DFT results

r²SCAN gives one impact of a neutral 4 eV Xe atom on clean Pt(111) (45° off-normal incidence, aimed along a line 1.72 Å from one top-layer Pt atom and 1.99 Å from another, substrate temperature 0 K, at the instant of maximum force on the projectile) (remark: not checked against measurements; one trajectory, not a mean) a potential energy (relative to the slab at rest and the projectile far away) of 1.41 eV. PBEsol on r²SCAN geometries gives one impact of a neutral 25 eV Ar atom on Si(100)-(2×1) surface with all dimers doubly occupied by Br (one per dimer atom) (incident along the normal, on a line that passes 0.93 Å from Br 2.1 Å above the top and 0.70 Å from Si at the top, slab at 0 K, at the moment of the greatest force on the projectile) (remark: not checked against measurements; one trajectory, not a mean) a potential energy (relative to the slab at rest and the projectile far away) of 12.30 eV. r²SCAN+rVV10 on r²SCAN geometries gives one impact of a neutral 5 eV F atom on HfO2(-111) (monoclinic, clean surface) (incident along the normal, aimed at a point 0.1 Å from the highest Hf atom, on a line that passes 1.69 Å from O at the top and 0.10 Å from Hf 0.9 Å below the top, slab at 0 K, at the moment of the greatest force on the projectile) (remark: not checked against measurements; one trajectory, not a mean) a potential energy (relative to the slab at rest and the projectile far away) of 3.95 eV.